Simulation summary

| Formula | Space group | Case | Theory | Nearest-neighbor distance of B at the dislocation core, charge state 0 [Å] | Löwdin charge on B at the dislocation core in charge state 0 [e] | Core-centre distance of the minimum-energy site, charge 0 [Å] | ΔV/V (Voronoi) of its most favorable site in the clean core (q = 0) [%] |
|---|---|---|---|---|---|---|---|
| AlAs | F-43m | B on Al's site at the As core of the perfect 60° dislocation, Burgers vector 1/2⟨110⟩, line along ⟨110⟩, glide plane (111), core structure: glide set, with a 5/7 ring and a single period, one defect per 16.1 Å of line | r2SCAN meta-GGA | 2.10 | -0.38 | 2.9 | -6.2 |